When an O atom (bonded to 1 In and 2 Ga; 2.75 Å from the defect) at an O vacancy with one H 2.8 Å away (charge -1; as H on metal; the missing O was bonded to 3 Ga; the metals nearest to the vacant site are Ga at 1.5 Å, Ga at 1.7 Å, Ga at 2.2 Å, Ga at 3.2 Å and Ga at 3.3 Å) in amorphous In-Ga oxide (In:Ga = 1:5) is calculated with DFT (r2SCAN) (remark: such values missed their lab check; a learned potential made the glass; metals trap two of the electrons, and in HSE06 such forms are almost never as stable as charge +1), the ¹⁷O quadrupole coupling C_Q (eQV_zz/h) is -4.23 MHz and the η_Q is 0.86.

When the oxidation of the Si–Ge bond in the SiGe cluster model Si(OH)3-Ge(SiH3)3 by H2O2 in aqueous solution (stepwise oxidative pathway, 1 M etchant, 3 added explicit waters) is calculated with ωB97M-V/C-PCM//B3LYP-D4 (remark: this method missed its lab check; the change with temperature is unreliable; ωB97M-V's barriers for Ge and SiGe are far above those from measured etch rates), the log10(k_Eyring/s⁻¹) per bond at 80 °C with 1 mol/L etchant is -1.7.

When the aqueous species SiH2(GeH3)–OH (pre-attack state, target bond denoted by the dash) is calculated with B3LYP-D4/C-PCM, the interatomic distance r(Si-O) for the bond to the departing group is 1.669 Å.

We ran rev-vdW-DF2 on Ru_Si defect 4.6 Å beneath the Si/Ti-terminated (131) surface of C54 TiSi2 (lattice parameters a < b < c) (remark: this method missed its lab check on pure metals) and found that its formation energy of substitutional Ru on the Si site (referenced to the elemental solids) is 1.41 eV.